Crystal; Space group; Case; Theory; Remark; Result
HfMo₂N₃; C2/m, monoclinic; -; PBE; doubtful: it includes the strain energy of another functional's geometry; E_form -0.82 eV atom⁻¹
GeSi11; Pmm2; +3% uniaxial strain along [010], other dimensions held; GFN1-xTB (tight binding); without LO-TO splitting; highest Γ-point phonon frequency 425 1/cm
HgZnSSe; R3m, rhombohedral; +3% (0001) biaxial strain; LDA; -; average volume per atom 24.0 Å³/atom
MoB; I41/amd; +3% uniaxial strain along [100]; PW91; -; DOS near E_F (about ±0.2 eV) 0.348 states/eV per atom